DFT results

scalar-relativistic MP2 gives an isolated neutral Ag–Lu atom pair (lowest electronic state found, relative to the separated-atom limit) (remark: not checked against measurements) an interaction energy at a separation of 2.4 Å of -1.987 eV. LDA on r2SCAN+rVV10 geometries gives free-standing α-Al$_{2}$O$_{3}$ in the corundum structure (R-3c, (0001) slab, thickness = 8 cation layers) (reference cell for hkl: 4.8 × 4.8 × 13.0 Å, adsorbate loading per face: 2 H$_{2}$O per 20 Å²) (remark: not checked against measurements; some molecules are loosely bound and turn easily; sensitive to the arrangement of H) an absolute value of the vacuum-level discontinuity across the film of 0.00 eV.